CsScS$_2$ in P6$_3$/mmc, hexagonal, at a pressure of 3 GPa by r²SCAN+D3(BJ)-ATM (remark: without LO-TO splitting) → top zone-centre optical mode 386 cm^-1
AsGaS₃Se in P1 by DFT-PBEsol (remark: without LO-TO splitting) → top zone-centre optical mode 389 cm^-1